r2SCAN run on W2MoSi6(001) slab (C2/m), d_slab = 4.5 Å finished: work function = 4.73 eV